DFT results

compound  symmetry  case  theory  computed band gap [eV]
AlLi₃S₃  No. 12  -  DFT-HSE06  4.6
PtLi₂Te  No. 216  -  DFT-HSE06  0.0
ZrSc₂YN₄  No. 139  -  DFT-r2SCAN  0.0
cubic PbCsF₃  No. 221  -  DFT-HSE06  3.8
Sr2GaOsO6  P4/mmm  -  DFT-HSE06  2.5
AuLiCs₂Cl₆  No. 139  -  DD-r2SCANH with spin-orbit coupling  3.3
3R-Lu₂CCl₂  -  start: r²SCAN  GW (G0W0@r2SCAN)  1.9
Ga₃Pt₅  No. 55  -  DFT-PBE  0.0
TiHfN₂Cl₂  No. 11  -  DFT-HSE06  2.2
CaSr₂As₄  No. 43  start: r²SCAN  GW (G0W0@r2SCAN)  1.3
SrCsH₃  No. 221  -  DD-RSH-CAM with spin-orbit coupling  5.4
orthorhombic Ca₃AsN  -  -  DFT-HSE06  1.7
Ni₂Ta₃Si₃  No. 63  NSP calculation  DFT-PBE  0.0
YBiTe3  P21/m  -  DFT-HSE06  1.5
ScBN₂  No. 122  -  r2SCANh  2.2
TaLa₂LiO₆  No. 148  -  an optimally tuned hybrid with spin-orbit coupling  6.3